According to r2SCAN+rVV10, monoclinic P21/c Hf0.5Zr0.5O2 with 6.25% cation-site Tb doping and 1.56% of O sites vacant for charge compensation (zero external stress, random alloy modelled by one Hf15Zr15Tb2O63 SQS) has an ECN of Tb of 6.8, a mean bond distance of Tb to its bonded neighbours of 2.285 Å, an ECN of Hf of 6.6, a mean bond distance of Hf to its bonded neighbours of 2.123 Å, an ECN of Zr of 6.6 and a mean bond distance of Zr to its bonded neighbours of 2.138 Å.